{"formula": "Ag2HgSnSe4", "sg": "Pmn21", "case": "Ag migration by the vacancy mechanism, path: the easiest that leads in all three directions", "xc": "r²SCAN+rVV10 on a learned potential's paths", "migration energy for three-dimensional diffusion on the ion's own sublattice alone [eV]": 0.87}
{"formula": "tetragonal CdZn₄Se₅", "sg": "I-4m2, tetragonal", "case": "Zn diffusion via vacancies, ion charge: 2, path: the easiest that leads in all three directions", "xc": "r²SCAN on a learned potential's paths", "migration energy for three-dimensional diffusion on the ion's own sublattice alone [eV]": 2.01}
{"formula": "monoclinic Hg₂CdS₃", "sg": "Cc, monoclinic", "case": "Cd diffusion via vacancies, ion charge: 2, path: the easiest that leads in all three directions", "xc": "r²SCAN+rVV10 on a learned potential's paths", "migration energy for three-dimensional diffusion on the ion's own sublattice alone [eV]": 1.53}